Calculated properties

At the PET-OMat-S (machine-learned potential) level, trigonal Co2SbO6 (P-31m) shows an incompressibility of 203 GPa.
According to PET-OMat-S (machine-learned potential), orthorhombic WNi3 (Pmmn) has an incompressibility of 245 GPa.
At the r²SCAN level, tetragonal Ti2CoAg (I4/mmm) (remark: doubtful) shows an incompressibility of 116 GPa.
According to MACE-MPA-0 (machine-learned potential), orthorhombic TaWN2 (Imm2) has an incompressibility of 398 GPa.
At the MACE-MPA-0 (machine-learned potential) level, rhombohedral Pt3AgSi6 (R-3m) shows an incompressibility of 113 GPa.
At the PET-MAD-S 1.6 (machine-learned potential) level, tetragonal CuGaSeS (P-4) shows an incompressibility of 70 GPa.
At the r²SCAN level, LiNbIrGa (F-43m) shows an incompressibility of 184 GPa.
According to PET-MAD-S 1.6 (machine-learned potential), Hg2ZnSSe2 (Cmc21) has an incompressibility of 54 GPa.
At the HSE06 level, tetragonal InAl4AsSb4 (I-4) (under 1 GPa pressure) shows an incompressibility of 61 GPa.
According to r²SCAN, Cr2Ta2C3 (C2/m) has an incompressibility of 264 GPa.
At the PET-OMat-S (machine-learned potential) level, tetragonal CaAuHg3 (I4mm) shows an incompressibility of 40 GPa.
At the SevenNet-0 (machine-learned potential) level, orthorhombic Fe5Ru4Si3 (Imm2) shows an incompressibility of 228 GPa.
According to optPBE-vdW, trigonal Cs2La2TeSe3 (P3m1) has an incompressibility of 30 GPa.
At the r²SCAN level, trigonal Ni2PdIn2 (P3m1) shows an incompressibility of 124 GPa.
At the MACE-MPA-0 (machine-learned potential) level, tetragonal Mg5AgIn (P4/mmm) shows an incompressibility of 38 GPa.
According to SevenNet-l3i5 (machine-learned potential), tetragonal HgTaNi2 (P4/mmm) has an incompressibility of 132 GPa.
At the LDA level, rhombohedral KInI3 (R-3) shows an incompressibility of 18 GPa.
According to GGA-PBEsol, monoclinic Hf2TiO (Cc) has an incompressibility of 158 GPa.
According to PET-OMat-S (machine-learned potential), trigonal In3NP2 (P3m1) has an incompressibility of 69 GPa.
At the vdW-DF2 level, tetragonal Cs3Cu2I (P4/mmm) (in the Cs3Au2I lattice) shows an incompressibility of 10 GPa.
At the EAM (force field) level, tetragonal Ag2CuAl (P4/mmm) shows an incompressibility of 123 GPa.
At the GGA-PBEsol level, tetragonal Li4WO5 (I4) shows an incompressibility of 73 GPa.
According to PET-OMat-S (machine-learned potential), monoclinic FePS (P21/c) has an incompressibility of 158 GPa.
According to PET-OMat-S (machine-learned potential), FePt2Ni (I4/mmm) has an incompressibility of 196 GPa.